HSE06 ΔSCF on r2SCAN+rVV10 geometries run on dried a-SiO2 slab with a free OH coverage of 1.4 nm⁻² and strained Si exposed at the surface, C atom (bonded to 2 H, N and C) of intact adsorbed BuNH2, adsorbate coverage of 0.69 per nm² (remark: its lab check passed, but had no case like this; one small patch, and a learned potential made the glass; the surface is metastable, as it has a lower form) finished: C 1s core-level binding energy (CLBE, from the surface's pre-adsorption vacuum level, aligned to one measured peak) = 292.58 eV